Simulation summary

| formula | symmetry | theory | remark | result |
|---|---|---|---|---|
| orthorhombic FeLi₃N₂ | Ibam | r2SCAN | - | E_form -0.6 eV/atom |
| MnSnMoO6 | P42nm | r²SCAN+U | has imaginary modes | frequency of the most unstable phonon mode -89 1/cm; max. phonon frequency 800 1/cm |